Simulation summary

crystal; system; method; remark; result
unfunctionalized (0001) face of hexagonal La2O3; "O atom (bonded to H and C, and to La of the surface; donating an H bond to O) of intact adsorbed MeOH, coverage 0.83 per nm²"; r2SCAN on r2SCAN+rVV10 geometries; "at best metastable, as a reacted form is lower; a little less sure, as it converged slowly"; "final-state Bader charge of O, including the core-hole charge -0.74 e; Bader electrons gained by the adsorbate upon core-hole creation (overestimates the charge transfer) 0.18"
(111) facet of In2O3 in the bixbyite structure, hydroxylated to 3.4 bridging OH per nm²; "surface O atom (bonded to H and In, and to In of the adsorbate; accepting an H bond from O, donating an H bond to O; 0.9 Å above the adsorbate-free surface's top heavy atom) beside the adsorbed product of the step O-InMe2* + O3 → O-InMe(CH2-OOOH)* (earlier: InMe3 binds at O-H and loses Me as CH4), coverage 0.56 per nm²"; r2SCAN on r2SCAN+rVV10 geometries; the product may have lower forms; "initial-state Bader charge of O (no core hole) -1.32 e; final-state Bader charge of O, including the core-hole charge -0.84 e"
hydroxylated wurtzite ZnO(0001), with 5.6 bridging OH per nm²; "surface O atom (bonded to Zn, and to Sn of the adsorbate; accepting an H bond from O; 0.5 Å above the adsorbate-free surface's top heavy atom) beside the adsorbed product of the step O-Sn(NMe2)3* + H2O → O-Sn(NMe2)2(OH)* + HNMe2 (earlier: Sn(NMe2)4 binds at O-H and loses NMe2 as HNMe2), coverage 0.92 per nm²"; r2SCAN on r2SCAN+rVV10 geometries; "the slab has an unscreened polarization field; the product may have lower forms"; "initial-state Bader charge of O (no core hole) -1.23 e; final-state Bader charge of O, including the core-hole charge -0.76 e"
monoclinic hafnium oxide; Sc atom occupying a Hf lattice site next to a F atom occupying an O lattice site, charge 0, on the O site with 3 Hf at 2.04 to 2.14 Å; DFT (r2SCAN); -; "mean Bader charge per atom for 2 O atoms lying 3.2 Å from the defect center -1.32 e; Bader effective charge of an individual O atom at a distance of 3.3 Å from the defect center -1.35 e; Bader effective charge of an individual O atom at a distance of 3.4 Å from the defect center -1.35 e; mean Bader charge per atom for 3 O atoms lying 3.6 Å from the defect center -1.32 e; Bader effective charge of an individual O atom at a distance of 4.8 Å from the defect center -1.35 e; Bader effective charge of an individual O atom at a distance of 5.1 Å from the defect center -1.34 e"
m-zirconia; Sc atom occupying a Zr lattice site next to a Sc atom occupying a Zr lattice site, charge 0; DFT (r2SCAN); -; "Bader charge of one O atom 3.0 Å from the defect center (lower value of the 2 types at that distance) -1.35 e; Bader charge on a single O atom at 3.0 Å from the defect centre, the higher of 2 distinct values there -1.28 e; Bader effective charge of an individual O atom at a distance of 3.2 Å from the defect center -1.36 e; Bader effective charge of an individual Zr atom at a distance of 3.5 Å from the defect center 2.67 e; Bader effective charge of an individual O atom at a distance of 3.7 Å from the defect center -1.35 e; Bader effective charge of an individual O atom at a distance of 3.9 Å from the defect center -1.35 e"
clean bixbyite Y2O3(111) surface; "O atom (in C5HF6O2; bonded to C, and to Y of the surface) of reacted hexafluoroacetylacetone (enol) (split into C5HF6O2 (on Y) and H (on O)), coverage 0.52 per nm²"; r2SCAN on r2SCAN+rVV10 geometries; "other products may be lower; less sure, as electrons probably drifted into a level that the hole pulls down"; "final-state Bader charge of O, including the core-hole charge -0.74 e; Bader electrons gained by the adsorbate upon core-hole creation (overestimates the charge transfer) 0.26"